Computed values

At the HSE06+D3(BJ) level, TaSn2S2Se4 (No. 12) shows a computed bandgap of 0.00 eV. At the OFR2 level, CsOsF6 (No. 166) (+0.5% [1-100] uniaxial strain) shows a highest spin moment of any atom of 2.154 μB. At the DFT-r2SCAN level, Zn2PtO4 (No. 74) (ordered, space group Imma, 46% unlike pairs) shows a mean atomic volume of 11.4 Å³ per atom. According to DFT (LDA), ZnSn2Se3 (No. 139) has a density of states within about 0.2 eV of the Fermi energy of 0.159 states/eV per atom. According to PET-OMAD-S (machine-learned potential), Ti4P5 (I4/m) has a bulk elastic modulus of 85 GPa. At the LAK level, ordered SrNi2Mg1.5Zn1.5 (No. 10) (remark: doubtful: it includes the strain energy of another functional's geometry) shows a formation enthalpy of -0.08 eV/atom. At the rMS-RPBEl level, full-Heusler ZrCo2Ga (No. 225) shows a net magnetization of 0.25 Bohr magnetons per atom. At the DFT-r2SCAN level, Al4B3P3As4 (R3m) shows a mean atomic volume of 18.0 Å³ per atom. According to DFT-HSE06, ZnIn2GeAs4 (No. 121) has a computed bandgap of 0.65 eV. At the DFT-PBEsol level, SrMgAg2Au3 (C2) shows a θD^el of 199.2 K. According to DFT-HSE06, CaTiGeO5 (No. 15) has a computed bandgap of 4.51 eV. According to DFT-r2SCAN, SrNiCoSn2 (No. 129) (under biaxial strain of -1% in the (001) plane) has an ε⊥ (normal to the (001) plane) of 1.336 %. According to DFT (LDA), TiSe2 (R-3m) (at 8 GPa) has a density of states within about 0.2 eV of the Fermi energy of 0.353 states/eV per atom and an average vF of 5.072 10⁵ m/s. At the DFT-HSE06 level, ScGaMgO4 (No. 160) shows a computed Eg^dir of 4.995 eV. According to MS2, Cu3Au-type Ni3Sn (remark: doubtful: the average over energy may be far from the value at the Fermi level itself, and can even change the other way) has a density of states within about 0.2 eV of the Fermi energy of 0.658 states/eV per atom. According to MVS, ScB4P5 (No. 82) has a conduction-band effective mass of 0.57 m₀.